Simulation summary

Compound & Space group & Method & Result \\
\hline
rhombohedral Au1 Ca1 Pd2 & R-3m & r2SCAN & resistivity times mean free path along worst axis 21.2 ×10⁻¹⁶ Ω m² \\
trigonal Al1 Ga10 Mg6 & P-31m & r2SCAN & permittivity at 633 nm (ε1) -38; permittivity at 633 nm (ε2) 25 \\
AlTa4S8 & F-43m & r2SCAN & unscreened plasma energy of free electrons 1.57 eV; lowest plasmon 21.62 eV; sunlight absorbed by an opaque piece 71 %; daylight through a 10 nm film 59 %; mean interband ε2 from 800 to 2500 nm 3.7 \\
rhombohedral Ni1 Te1 Y2 & R3m & r2SCAN+rVV10 & formation energy -0.89 eV/atom \\
monoclinic C10H16O2 & Cc & r2SCAN+rVV10 & electrons per atom (filled shells, C 2p) 2.9; band centre from the valence band top (filled shells, C 2p) -4.36 eV; electrons per atom (filled shells, H 1s) 0.7; band centre from the valence band top (filled shells, H 1s) -4.64 eV; electrons per atom (filled shells, O 2p) 4.7; band centre from the valence band top (filled shells, O 2p) -3.54 eV \\
Pd8Pt2Ag & C2/m & r2SCAN & volume 15.2 Å³/atom \\
rhombohedral Al3 Au6 La2 & R-3c & r2SCAN & states at the Fermi level per eV per atom of its element (La 5d) 1.17; states at the Fermi level per eV per atom of its element (La 4f) 0.11; states at the Fermi level per eV per atom of its element (Au 5d) 0.072; states at the Fermi level per eV per atom of its element (Al 3p) 0.37 \\
UI2Cl & Cmcm & r2SCAN+rVV10 & field gradient Vzz (I) 9.55 ×10²¹ V/m²; field gradient's asymmetry (I) 0.78; quadrupole coupling size (I) 159 MHz; highest NQR line (I) 43.6 MHz; field gradient Vzz (Cl) -4.99 ×10²¹ V/m²; field gradient's asymmetry (Cl) 0.27 \\
hexagonal Fe1 Ga3 Ge2 Sc3 & P-62m & r2SCAN & volume 16.9 Å³/atom \\
rhombohedral Ce1 La3 Na4 S8 & R-3m & r2SCAN+rVV10 shifted to the HSE06 gap & refractive index at long wavelengths 2.06; electronic permittivity 4.26; refractive index at 589 nm 2.12; birefringence at long wavelengths 0.100; birefringence at 589 nm 0.112; Abbe number 26 \\
Mg6Ni2Ga & Immm & r2SCAN & absorption of a small sphere in water (400 to 700 nm) 13 μm²/μm³; absorption of a small sphere in water (700 to 1350 nm) 3.9 μm²/μm³ \\
monoclinic Na2 Se3 Tl2 & C2/m & r2SCAN+rVV10 & mean Bader charge (Na) 0.85 e; mean Bader charge (Tl) 0.55 e; mean Bader charge (Se) -0.94 e \\